crystal	symmetry	case	theory	remark	result
single W atom on a freestanding h-BN sheet, one layer thick, with one B atom removed	-	-	RPBE on r2SCAN+rVV10 geometries	the same calculation in r2SCAN+rVV10 missed its lab check	binding energy (at its deepest site, against the free atom, positive if bound) 9.85 eV; energy relative to the free atom (at the transition state for passing through) -8.31 eV; energy relative to an adatom on the pristine sheet (at its deepest site) -9.97 eV; energy relative to an adatom on the pristine sheet (at the transition state for passing through) -8.42 eV
AlN(10-10) surface terminated by one NH2 per top-layer Al and one H per top-layer N	-	reaction N-H* + N-AlEt2* → (N)2AlEt* + C2H6 (later ligand exchange; following N-H* + AlEt3 → N-AlEt2* + C2H6; the grafted Al is bonded to one N and one NH2 of the surface), periodic surface cell, 0.93 nm²	HSE06-D3(BJ)//r2SCAN+rVV10	r2SCAN+rVV10 missed its lab check on barriers; a higher saddle may lie on the way; a lower path may exist	activation barrier 1.44 eV; reverse barrier (from the adsorbed products) 0.88 eV
α-quartz SiO2	P3_221	B incorporated on the Si sublattice (B_Si), charge -1, C2 symmetry, local vibrational mode: the 2nd highest of 2, in a phonon gap	HSE06 at r2SCAN's lattice	its lab check passed, but had no case like this; may lie within the host's longitudinal optical band	harmonic wavenumber 912 cm-1
hydrogen-terminated silicon (111) with one hydrogen atom on every surface atom	-	band of the umbrella of CH3 bonded to Si (3 modes per cell) at the reacting site after the step Si-H* + SiMe3(NMe2) → Si-SiMe3* + HNMe2, supercell cross-section 1.2 nm²	DFT (PBEsol)	not checked against measurements; the product may have lower forms; rough, from few k-points	infrared intensity (per cell, summed over both in-plane directions) 34 km/mol
rutile-structured TiO2 with 1 erbium substituted for titanium and 1 interstitially incorporated hydrogen per 8 formula units	-	stress-free P1 structure, lowest-energy arrangement identified	DFT (PBEsol)	not checked against measurements	lowest zone-center optical phonon (25-atom cell, no LO-TO splitting) 46 cm-1; highest zone-center optical phonon (25-atom cell, no LO-TO splitting) 3289 cm-1
4H-SiC	P63mc	B on Si's site next to Cl on C's site, 4H polytype, charge +2, Cs symmetry, atom: the defect's B, with 3 C as neighbours	PBEsol at r2SCAN's lattice	-	single-atom (Einstein) wavenumber (stiffest axis, with all other atoms held) 753 cm-1
amorphous Si3N4 with 4.3 NH2 and 4.3 NH per 100 Å² of surface	-	reaction N-H* + Ru(dmpd)2 → N-Ru(dmpd)* + Hdmpd (Ru(dmpd)2 = bis(2,4-dimethylpentadienyl)ruthenium) at a full inhibitor layer of acetylacetone (enol) (bound by Hacac + NH2* → C5H7O2* + NH3; 3.4 per nm²), less one molecule per cell,, 1.16 nm² supercell, gas pressure 10 Pa	transition-state theory on ωB97M-V//r2SCAN+rVV10	not checked against measurements; a higher saddle may lie on the way; its edge-sharing tetrahedra may be unusually reactive; one patch of a glass that a learned potential made; the slab has a lower form; with estimated vibrations	log10 of the net rate per site in s⁻¹, ignoring competing reactions (150 °C) -24.1; log10 of the net rate per site in s⁻¹, ignoring competing reactions (250 °C) -19.9; log10 of the net rate per site in s⁻¹, ignoring competing reactions (350 °C) -17.0
reaction Ge(SiH3)(OH)2-SiH3 + HO2⁻ (aq, Ge-Si cleavage, anion O-O bond kept, SiGe cluster model)	-	3 additional explicit water molecules, 1 M etchant, associative mechanism	r2SCAN-D4/SMD//B3LYP-D4	this method missed its lab check; the change with temperature is unreliable; ωB97M-V's barriers for Ge and SiGe are far above those from measured etch rates	log10 of the Eyring rate per bond in s⁻¹ (80 °C, 1 mol/L of etchant) 0.3